Fr2AsOF5 [I4mm], -0.8% uniaxial strain along [110] by r²SCAN+D4 → strain energy 0.072 meV per atom, stress along the uniaxial loading direction (positive for tension) -0.132 GPa
AgCuPS$_{4}$ [I$\bar{4}$], under biaxial strain of +1.5% in the (001) plane by DFT (PBEsol) → strain energy 0.932 meV per atom, average in-plane stress (σ$_{xx}$ + σ$_{yy}$)/2 (tensile > 0) 0.550 GPa
Ba$_{3}$Cu$_{6}$SiGe$_{2}$ [C2/m], under biaxial strain of +2.25% in the (001) plane, other dimensions fixed by DFT (PBEsol) (remark: doubtful) → strain energy 12.68 meV per atom
In$_{2}$Bi$_{3}$Sb [P$\bar{6}$m2], -3% strain applied along the [0001] axis by PET-MAD-S 1.6 (machine-learned potential) → strain energy 4.129 meV per atom, stress along the uniaxial loading direction (positive for tension) -1.486 GPa
C$_{8}$H$_{6}$BrN$_{3}$O$_{2}$ [P$\bar{1}$], under biaxial strain of -2.4% in the (001) plane by r²SCAN+D3(BJ) → strain energy 1.532 meV per atom, average in-plane stress (σ$_{xx}$ + σ$_{yy}$)/2 (tensile > 0) -1.081 GPa
high quartz (SiO$_{2}$), +2.4% uniaxial deformation along [0001], cell otherwise fixed by non-SCC DFTB (tight binding) → strain energy 4.917 meV per atom, stress along the uniaxial loading direction (positive for tension) 4.996 GPa
Sb4Te3 [R-3m], -1.5% biaxial strain in the (0001) plane by SevenNet-l3i5+D3(BJ) (machine-learned potential) → strain energy 2.089 meV per atom, average in-plane stress (σ$_{xx}$ + σ$_{yy}$)/2 (tensile > 0) -0.724 GPa
Mn$_{2}$IrCo$_{2}$PdGa$_{2}$ [P$\bar{4}$m2], under biaxial strain of +2.4% in the (001) plane, other dimensions fixed by PET-OMat-S (machine-learned potential) → strain energy 15.63 meV per atom, average in-plane stress (σ$_{xx}$ + σ$_{yy}$)/2 (tensile > 0) 7.464 GPa
HgGaCl$_{4}$ [P$\bar{1}$], -1.2% strain applied along the [100] axis by r²SCAN+D3(BJ) → strain energy 0.344 meV per atom, stress along the uniaxial loading direction (positive for tension) -0.234 GPa
HfZrV$_{6}$Ge$_{4}$ [Amm2], under biaxial strain of -1.2% in the (001) plane by DFT (r2SCAN) → strain energy 4.508 meV per atom, average in-plane stress (σ$_{xx}$ + σ$_{yy}$)/2 (tensile > 0) -3.848 GPa
hexagonal CrSi$_{2}$, under biaxial strain of -0.75% in the (0001) plane by DFT (r2SCAN) → strain energy 1.962 meV per atom, average in-plane stress (σ$_{xx}$ + σ$_{yy}$)/2 (tensile > 0) -3.671 GPa
PdPt$_{2}$Sb$_{2}$ [R$\bar{3}$m], -2% strain applied along the [11$\bar{2}$0] axis by SevenNet-0 (machine-learned potential) → strain energy 0.010 meV per atom, stress along the uniaxial loading direction (positive for tension) -0.071 GPa
antiperovskite Ti$_{3}$AlN, +2.4% strain applied along the [001] axis by DFT (r2SCAN) → strain energy -0.729 meV per atom, stress along the uniaxial loading direction (positive for tension) 0.350 GPa
Ni$_{4}$Cu$_{3}$Zn [I4/mmm], under biaxial strain of -0.8% in the (100) plane by DFT (r2SCAN) → strain energy 1.722 meV per atom, average in-plane stress (σ$_{xx}$ + σ$_{yy}$)/2 (tensile > 0) -3.093 GPa
YIr2Si2 [P4/nmm], -2.4% uniaxial strain along [001] by PET-OMat-S (machine-learned potential) → strain energy 5.244 meV per atom, stress along the uniaxial loading direction (positive for tension) -4.173 GPa
PbGe4O9 [C2], +3.6% uniaxial strain along [100], other dimensions held by PET-MAD-S 1.6 (machine-learned potential) → strain energy 8.436 meV per atom, stress along the uniaxial loading direction (positive for tension) 5.697 GPa
Al$_{2}$InAs$_{3}$ [Cmc2$_{1}$], +1.5% uniaxial deformation along [001], cell otherwise fixed by DFT (PBEsol) → strain energy 2.154 meV per atom, stress along the uniaxial loading direction (positive for tension) 1.974 GPa
CdO [Fm$\bar{3}$m], under biaxial strain of +1% in the (110) plane by PET-MAD-S 1.6 (machine-learned potential) → strain energy 1.769 meV per atom, average in-plane stress (σ$_{xx}$ + σ$_{yy}$)/2 (tensile > 0) 2.166 GPa
spinel Si$_{3}$N$_{4}$, -1.6% strain applied along the [110] axis by DFT (PBEsol) → strain energy 4.370 meV per atom, stress along the uniaxial loading direction (positive for tension) -10.46 GPa
Mn$_{3}$Sn$_{2}$ [Pnma], under biaxial strain of -1.5% in the (001) plane by HSE12 (remark: doubtful) → strain energy 4.035 meV per atom, average in-plane stress (σ$_{xx}$ + σ$_{yy}$)/2 (tensile > 0) -2.010 GPa
TiS$_{3}$ [P2$_{1}$/m], [010]–[001] shear strain: +1.5% by MACE-MPA-0+D3(BJ) (machine-learned potential) (remark: doubtful) → strain energy 0.316 meV per atom, stress in shear 0.393 GPa
HfRhPb [Pnma], +1.5% uniaxial deformation along [100], cell otherwise fixed by MACE-MPA-0 (machine-learned potential) → strain energy 1.606 meV per atom, stress along the uniaxial loading direction (positive for tension) 1.667 GPa
Mn$_{4}$Fe$_{2}$GeSi [P$\bar{4}$m2], under biaxial strain of -1.2% in the (001) plane by MACE-MPA-0 (machine-learned potential) → strain energy 1.810 meV per atom, average in-plane stress (σ$_{xx}$ + σ$_{yy}$)/2 (tensile > 0) -2.072 GPa
CaMn$_{2}$Sb$_{2}$ [P$\bar{3}$m1], under biaxial strain of +3% in the (0001) plane, other dimensions fixed by PET-OMat-S (machine-learned potential) (remark: not the ground state; doubtful: it relaxed to a cell whose proportions differ from the given one's by over 8%) → strain energy 12.68 meV per atom, average in-plane stress (σ$_{xx}$ + σ$_{yy}$)/2 (tensile > 0) 2.392 GPa
chalcopyrite CuInTe$_{2}$, under biaxial strain of -1% in the (001) plane by DFT (PBEsol) → strain energy 1.192 meV per atom, average in-plane stress (σ$_{xx}$ + σ$_{yy}$)/2 (tensile > 0) -0.616 GPa
TaMo$_{7}$ [P4/mmm], -0.8% strain applied along the [110] axis by EAM (force field) → strain energy 1.057 meV per atom, stress along the uniaxial loading direction (positive for tension) -2.678 GPa
Ti8Ge [I4/mmm], +1% uniaxial strain along [110] by MACE-MPA-0 (machine-learned potential) (remark: doubtful: it relaxed to a cell whose proportions differ from the given one's by over 8%) → strain energy 0.354 meV per atom, stress along the uniaxial loading direction (positive for tension) 0.669 GPa
Nb7Sn [I4/mmm], +2.4% biaxial strain in the (110) plane by GFN1-xTB (tight binding) → strain energy 6.325 meV per atom, average in-plane stress (σ$_{xx}$ + σ$_{yy}$)/2 (tensile > 0) 2.219 GPa
Nb3B2 [P4/mbm], +2.4% biaxial strain in the (001) plane by MACE-MPA-0 (machine-learned potential) → strain energy 23.39 meV per atom, average in-plane stress (σ$_{xx}$ + σ$_{yy}$)/2 (tensile > 0) 11.71 GPa
Cd$_{7}$ZnSeTe$_{7}$ [R3m], under biaxial strain of +2% in the (0001) plane, other dimensions fixed by MACE-MPA-0 (machine-learned potential) → strain energy 6.790 meV per atom, average in-plane stress (σ$_{xx}$ + σ$_{yy}$)/2 (tensile > 0) 1.489 GPa
ZrPd$_{5}$Ga [P4/mmm], -2% strain applied along the [001] axis by DFT (PBEsol) (remark: doubtful) → strain energy 2.434 meV per atom
Ti$_{5}$Mo$_{4}$ [P$\bar{3}$m1], under biaxial strain of -2.4% in the (10$\bar{1}$0) plane by EAM (force field) → strain energy 18.34 meV per atom, average in-plane stress (σ$_{xx}$ + σ$_{yy}$)/2 (tensile > 0) -7.589 GPa